DFT results

compound  system  method  remark  Ti 2p3/2 CLS relative to the substrate component [eV]
bare TiN(100)  surface Ti atom (bonded to 5 N, and to O of the adsorbate; 0.1 Å below the adsorbate-free surface's top heavy atom) beside intact adsorbed H2O2, coverage 0.86 per nm²  RPBE ΔSCF on r2SCAN+rVV10 geometries  its lab check passed, but had no case like this; at best metastable, as a reacted form is lower  0.08
clean C54-TiSi2(001) slab  surface Ti atom (bonded to H and 7 Si, and to C and Ga of the adsorbate; level with the adsorbate-free surface's top heavy atom) beside reacted GaMe3 (split into C2H6Ga (on Si and Ti) and CH3 (on Si and Ti)), coverage 0.64 per nm²  RPBE ΔSCF on r2SCAN+rVV10 geometries  its lab check passed, but had no case like this; the thin slab distorts; the surface is metastable, as it has a lower form; other products may be lower  0.45